Computed values

When Ti2OS2(11-20) surface (P-6m2) (slab thickness = 10.0 Å) is calculated with SevenNet-l3i5 (machine-learned potential), the γ_surf is 1.06 J/m².
We ran GGA-PBE on InAlO3(11-20) surface (R3c) (slab thickness = 5.2 Å) (remark: doubtful: it includes the strain energy of another functional's geometry) and found that its γ_surf is 1.14 J/m².
When zinc-blende cadmium monoxide(110) surface (slab thickness = 7.2 Å) is calculated with GGA-PBEsol, the γ_surf is 0.80 J/m². Experimentally, CdO (Fm-3m) has a mean surface energy of 0.5 J/m² (rough surface enthalpy from heat of dissolution of powder, heat of solution calorimetry).
We ran GGA-PBEsol on the (110) surface of Fe3C2 (I4/mmm) (8.0 Å film) (remark: doubtful: it includes the strain energy of another functional's geometry) and found that its γ_surf is 0.95 J/m².